Relaxed structures from a DFT study of the aqueous cleavage of the Si-Cl bond of Si(SiH3)3-Cl (a cluster model of silicon after a halogen's etch) by HF; 3 further explicit waters

They can include metastable forms and fragments. Learned potentials proposed many of the starting structures.

The reactants' complex (1 Cl, 1 F, 16 H, 3 O and 4 Si atoms, singlet), relaxed in B3LYP-D4 in a continuum of water:
25
pbc="F F F"
Si 0.72 -2.139 0.001
Si -1.46 -1.29 0.193
Si -1.845 -0.069 2.163
Si -2.296 -0.315 -1.774
Cl -2.592 -3.111 0.442
F 3.653 1.36 -0.144
O 1.967 1.404 1.593
O -0.131 1.233 -0.084
O 1.668 1.325 -2.119
H 0.75 -3.121 -1.116
H 1.068 -2.85 1.26
H 1.731 -1.087 -0.255
H -0.572 0.14 2.898
H -2.777 -0.823 3.043
H -2.447 1.254 1.857
H -1.197 -0.073 -2.744
H -3.285 -1.229 -2.406
H -2.97 0.975 -1.476
H 2.973 1.358 0.616
H 1.996 0.617 2.16
H 1.116 1.335 1.077
H -0.671 2.038 -0.107
H 0.448 1.279 -0.89
H 1.679 0.497 -2.625
H 2.472 1.291 -1.562

The products' complex (1 Cl, 1 F, 16 H, 3 O and 4 Si atoms, singlet), relaxed in B3LYP-D4 in a continuum of water:
25
pbc="F F F"
Si -0.781 -0.507 -1.738
Si -1.514 1.494 -0.747
Si -3.12 1.198 0.942
Si 0.203 3.016 -0.238
Cl -0.005 0.17 1.502
F -2.363 2.261 -1.977
O 2.843 -0.195 0.296
O 0.369 -2.916 1.172
O 2.613 -2.681 0.062
H 0.699 -0.606 -1.766
H -1.331 -1.701 -1.047
H -1.259 -0.551 -3.152
H -2.77 1.936 2.182
H -3.319 -0.237 1.271
H -4.43 1.73 0.463
H 0.125 3.501 1.164
H 0.073 4.205 -1.131
H 1.547 2.43 -0.475
H 1.957 0.043 0.668
H 2.886 0.258 -0.562
H 2.776 -1.641 0.126
H 0.131 -1.966 1.316
H -0.306 -3.258 0.563
H 1.679 -2.852 0.515
H 3.297 -3.131 0.591

An intermediate (1 Cl, 1 F, 16 H, 3 O and 4 Si atoms, singlet), relaxed in B3LYP-D4 in a continuum of water:
25
pbc="F F F"
Si 0.054 2.528 -0.719
Si -1.232 0.618 -0.307
Si -0.592 -1.358 -1.384
Si -3.509 0.923 0.126
Cl -2.05 1.177 -2.77
F -0.679 0.252 1.32
O 3.113 0.215 -0.291
O 1.83 -2.999 1.873
O 1.786 -0.451 1.786
H 0.918 2.853 0.455
H -0.806 3.713 -0.973
H 0.955 2.332 -1.884
H -1.749 -2.034 -2.025
H 0.441 -1.087 -2.418
H 0.004 -2.33 -0.419
H -4.336 -0.054 -0.629
H -3.944 2.297 -0.235
H -3.811 0.73 1.576
H 0.839 -0.165 1.664
H 3.298 1.168 -0.33
H 2.649 0.014 -1.121
H 1.211 -3.338 1.205
H 1.509 -3.353 2.719
H 1.795 -1.482 1.838
H 2.306 -0.167 0.942
